Calculated properties

With SCAN, we obtain for TiPdGe (space group Pnma) a calculated electronic band gap of 0.00 eV.